Calculated properties

B2 FeCo in Pm-3m, #221 ((110) in-plane biaxial strain of +4.5%) was studied in DFT (LDA), where its orbital moment m_orb of the most strongly magnetic element equals 0.055 Bohr magnetons, its strain energy equals 50.46 meV/atom and its average of the two in-plane principal stresses (tension taken as positive) equals 15.52 GPa.

AlGaIr2Mn2Ti2 in P-4m2, #115 was studied in DFT (LDA), where its orbital moment m_orb of the most strongly magnetic element equals 0.091 Bohr magnetons, its Poisson's ratio ν_H in the Hill approximation equals 0.299, its isotropic aggregate V_P equals 5.921 km/s, its speed of sound (shear waves, polycrystal) equals 3.168 km/s and its Θ_D (elastic) equals 449.1 K.

GaMn2Ta in P4/mmm, #123 (+3.6% biaxial strain in (001), no Poisson relaxation) was studied in DFT-PBEsol (remark: doubtful), where its orbital moment m_orb of the most strongly magnetic element equals 0.045 Bohr magnetons.

Within DFT (LDA), SnAu2Mn in Fm-3m, #225 is found to have an orbital moment m_orb of the most strongly magnetic element of 0.002 Bohr magnetons.

Within DFT-PBEsol, GaCoMnTi in F-43m, #216 (-2.4% biaxial strain in (001), no Poisson relaxation) is found to have an orbital moment m_orb of the most strongly magnetic element of 0.041 Bohr magnetons, a strain energy of 21.23 meV/atom and an average of the two in-plane principal stresses (tension taken as positive) of -12.27 GPa.

B2 NiMn in Pm-3m (+0.5% biaxial strain in the (001) plane) was studied in DFT-PBEsol, where its orbital moment m_orb of the most strongly magnetic element equals 0.010 Bohr magnetons, its strain energy equals -0.198 meV/atom and its average of the two in-plane principal stresses (tension taken as positive) equals -0.101 GPa.

Within DFT-r2SCAN, Ir2FeCr in Pmmm, #47 (remark: doubtful: it relaxed to a cell whose proportions differ from the given one's by over 8%) is found to have an orbital moment m_orb of the most strongly magnetic element of 0.078 Bohr magnetons, a Poisson's ratio ν_H in the Hill approximation of 0.296, an isotropic aggregate V_P of 5.028 km/s, a speed of sound (shear waves, polycrystal) of 2.707 km/s and a Θ_D (elastic) of 377.5 K.

CsCl-type PdMn ((001) in-plane biaxial strain of -2.4%) was studied in DFT-PBEsol (remark: not the ground state), where its orbital moment m_orb of the most strongly magnetic element equals 0.008 Bohr magnetons and its average of the two in-plane principal stresses (tension taken as positive) equals 1.266 GPa.

NiCo2Fe in I-4m2, #119 ((001) in-plane biaxial strain of +0.8%) was studied in DFT-PBEsol, where its orbital moment m_orb of the most strongly magnetic element equals 0.049 Bohr magnetons and its strain energy equals 0.956 meV/atom.

Fe3TlCd2 in P4/mmm was studied in DFT (LDA), where its orbital moment m_orb of the most strongly magnetic element equals 0.088 Bohr magnetons, its Poisson's ratio ν_H in the Hill approximation equals 0.353, its isotropic aggregate V_P equals 4.003 km/s, its speed of sound (shear waves, polycrystal) equals 1.910 km/s and its Θ_D (elastic) equals 258.3 K.

Within rVV10, Ru2CoSb in Fm-3m, #225 ((111) in-plane biaxial strain of +3%) is found to have an orbital moment m_orb of the most strongly magnetic element of 0.143 Bohr magnetons, a strain energy of 27.22 meV/atom and an average of the two in-plane principal stresses (tension taken as positive) of 9.212 GPa.

CuPtCo2 in P4mm, #99 was studied in DFT (LDA), where its orbital moment m_orb of the most strongly magnetic element equals 0.058 Bohr magnetons.

Within DFT-PBEsol, Ag2NiFe in P4mm, #99 (in the unit cell of FeNiCu2) is found to have an orbital moment m_orb of the most strongly magnetic element of 0.047 Bohr magnetons.

Within DFT-r2SCAN, Al4Co3 in I4/mmm, #139 ((001) in-plane biaxial strain of +0.75%) (remark: doubtful) is found to have an orbital moment m_orb of the most strongly magnetic element of 0.043 Bohr magnetons, a strain energy of 0.863 meV/atom and an average of the two in-plane principal stresses (tension taken as positive) of 1.540 GPa.

SnNiCo2 in P4/mmm, #123 was studied in DFT-PBEsol, where its orbital moment m_orb of the most strongly magnetic element equals 0.061 Bohr magnetons.

FeCo2Rh in I-4m2 was studied in DFT-r2SCAN (remark: doubtful), where its orbital moment m_orb of the most strongly magnetic element equals 0.058 Bohr magnetons.

Within DFT-PBEsol, NiCo3 in P4/mmm, #123 is found to have an orbital moment m_orb of the most strongly magnetic element of 0.069 Bohr magnetons, an arithmetic mean of the Voigt and Reuss shear moduli of 115.0 GPa, a Hill-averaged Young's modulus of 297.1 GPa, a Poisson's ratio ν_H in the Hill approximation of 0.292, an isotropic aggregate V_P of 6.458 km/s and a speed of sound (shear waves, polycrystal) of 3.499 km/s.

VRhCoPd in Pmmm was studied in DFT-PBEsol (remark: doubtful), where its orbital moment m_orb of the most strongly magnetic element equals 0.052 Bohr magnetons.

GaCoFe in I4mm, #107 was studied in WC, where its orbital moment m_orb of the most strongly magnetic element equals 0.071 Bohr magnetons.

GaAlMn2 in P4/mmm, #123 (in the unit cell of Mn2CuGa) was studied in DFT (LDA), where its orbital moment m_orb of the most strongly magnetic element equals 0.031 Bohr magnetons.

GaFeMn2 in P4/mmm, #123 was studied in WC, where its orbital moment m_orb of the most strongly magnetic element equals 0.049 Bohr magnetons.

Within DFT (LDA), PtRhFeV in Pmmm, #47 (remark: doubtful) is found to have an orbital moment m_orb of the most strongly magnetic element of 0.082 Bohr magnetons.

Mn2VSi in P4/mmm, #123 ((001) in-plane biaxial strain of -1.5%) was studied in WC, where its orbital moment m_orb of the most strongly magnetic element equals 0.013 Bohr magnetons, its strain energy equals 7.457 meV/atom and its average of the two in-plane principal stresses (tension taken as positive) equals -6.810 GPa.

Within DFT-PBEsol, AlFe2Mn in P4/mmm, #123 (in the unit cell of MnFe2Ga) is found to have an orbital moment m_orb of the most strongly magnetic element of 0.013 Bohr magnetons.